[r²SCAN] ZnGa2SnN4 [No. 25]: a-axis length = 3.281 Å, length of lattice vector b = 6.549 Å, cell length c = 4.633 Å, crystallographic density D_x = 6.331 g/cm³, avg. NN distance r_NN = 1.964 Å
[r²SCAN] Ba2AlTaO6 [No. 225], under 15 GPa: a-axis length = 7.788 Å, crystallographic density D_x = 8.137 g/cm³, avg. NN distance r_NN = 2.088 Å, shortest Al–neighbor distance in the first coordination shell = 1.913 Å, d_max from Al to its first coordination shell = 1.913 Å, volumetric strain = -6.885 %
[r2SCAN+rVV10] WZrS2Se2 [No. 156]: a-axis length = 3.422 Å, cell length c = 12.72 Å, crystallographic density D_x = 6.398 g/cm³, avg. NN distance r_NN = 2.533 Å, shortest Se–neighbor distance in the first coordination shell = 2.567 Å, d_max from Se to its first coordination shell = 2.659 Å
[r2SCAN+D3(BJ)] cinnabar (HgS) [No. 154], -0.75% [0001] uniaxial strain: a-axis length = 4.195 Å, cell length c = 9.484 Å, crystallographic density D_x = 8.018 g/cm³, avg. NN distance r_NN = 2.388 Å, shortest Hg–neighbor distance in the first coordination shell = 2.388 Å, d_max from Hg to its first coordination shell = 2.388 Å; vs expt.: unstrained HgS (trigonal, red, P3121): density = 8.1 g/cm³ (293 K); unstrained HgS (α, cinnabar, P3121): a = 4.149, c = 9.495 Å